DFT results

With PET-OMat-S (machine-learned potential), we obtain for cubic Ag$_3$Pt (space group Pm$\bar{3}$m) a cell volume per atom of 17.0 Å³/atom.